DFT results

clean Cu(111) surface, RuO4 adsorbed on a full inhibitor layer of butylphosphonic acid (bound by BuPO3H2 → PC4H10O3* + ½ H2; 5.4 per nm²), less one molecule per cell,, 1.48 nm² cell by r2SCAN+rVV10 (remark: it binds more strongly between the inhibitors; the adsorbed precursor is ionized, so this holds only at about one per cell; the reference layer relaxed to a lower form) -> nearest-neighbor distance from the molecule's O to inhibitor H 2.40 Å, elevation of the precursor's Ru above the highest non-hydrogen atom of the undisturbed layer 0.9 Å, net Bader charge on the adsorbed molecule -0.46 e
OH-terminated amorphous SiO₂ (4.1 OH nm⁻²), W(CO)6 adsorbed on a full inhibitor layer of (dimethylamino)trimethylsilane (bound by SiMe3(NMe2) + H* → SiC3H9* + C2H7N; 2.8 per nm²), 1.45 nm² cell by r2SCAN+rVV10 (remark: one patch of a glass that a learned potential made; the slab has a lower form) -> nearest-neighbor distance from the molecule's O to inhibitor H 2.57 Å, elevation of the precursor's W above the highest non-hydrogen atom of the undisturbed layer 1.8 Å, net Bader charge on the adsorbed molecule -0.03 e
TiN(100) (clean surface), tricarbonyl(cycloheptatriene)molybdenum adsorbed on a full inhibitor layer of butanal (bound by butanal → C4H7O* + ½ H2; 5.6 per nm²), 1.78 nm² cell by r2SCAN+rVV10 (remark: its electronic state is in doubt) -> nearest-neighbor distance from the molecule's O to inhibitor H 2.45 Å, elevation of the precursor's Mo above the highest non-hydrogen atom of the undisturbed layer 1.4 Å, net Bader charge on the adsorbed molecule -0.02 e